Simulation summary

Cs2ScTe4Y (P2/m) was studied in r²SCAN+rVV10, where its conduction-band effective mass along b equals 0.49 m_0, its electron effective mass at 4° from the a axis equals 0.61 m_0 and its electron effective mass at 4° from the normal to the ab plane equals 0.80 m_0.